Ag₂TiO₃ (space group C2/c, no. 15) was studied in r2SCAN+U, where its theoretical density equals 6.41 g/cm^3 and its decomposition energy ΔEd (compound minus competing phases) equals 13 meV per atom.

Zn2GeAs5 (space group I-42m) was studied in DFT (r2SCAN), where its theoretical density equals 5.17 g/cm^3, its decomposition energy ΔEd (compound minus competing phases) equals 107 meV per atom, its cohesive energy per atom equals 2.73 eV/atom and its density of states at the Fermi level equals 0.25 per eV per atom.